First-principles data

Calculations on SnSiGe₈C₂ (Cm) with r²SCAN (remark: doubtful: the cell and its end members may not have kept one structure) yield an energy of mixing from SnGe4C and SiGe4C in the Cm structure of -68.88 meV/atom.